DFT results

We ran PBE on Pb2RuSnO6 (Pmm2) and found that its formation energy is -1.13 eV atom⁻¹. When rhombohedral Al1 B4 N1 Sb4 (R3m, No. 160) is calculated with PBEsol, the C44 is 55.22 GPa, the isotropic Poisson ratio (VRH) is 0.229, the v<sub>L</sub> (polycrystal) is 5.949 km s⁻¹, the isotropic aggregate V<sub>S</sub> is 3.526 km s⁻¹ and the Debye temperature from elastic constants is 455.0 K.